First-principles data

r2SCAN+rVV10 gives Tl2CdSiTe4 (I-42m) a heat of formation of -0.35 eV atom⁻¹. r2SCAN predicts that AgTmTe₂ (P3m1, No. 156) has a heat of formation of -1.04 eV atom⁻¹. r2SCAN predicts that PdLiH (P4/mmm, No. 123) has a heat of formation of -0.42 eV atom⁻¹. r2SCAN predicts that In₂Sr₃P₄ (C2/c, No. 15) has a heat of formation of -1.01 eV atom⁻¹. r2SCANh predicts that Mg4TeSe2S (P-4m2) has a heat of formation of -1.43 eV atom⁻¹. r2SCAN gives BeZnO₂ (Pna2₁, No. 33) a heat of formation of -2.28 eV atom⁻¹. r2SCAN predicts that Ga₉Hf₂Y (P4/mmm, No. 123) has a heat of formation of -0.43 eV atom⁻¹. r2SCAN predicts that IrHfSi (Pnma, No. 62) has a heat of formation of -1.16 eV atom⁻¹.